Compound & System & Functional & Remark & Si 2p3/2 BE shift vs. Si bonded to 2 N and 2 C in Me2Si(NMe2)2(g) [eV] \\
\hline
bare MgO(100) & Si atom (bonded to 2 N and 2 C) of intact adsorbed SiMe2(NMe2)2, coverage 0.71 per nm² & HSE06 ΔSCF on r²SCAN+rVV10 geometries & not checked against measurements & 0.30 \\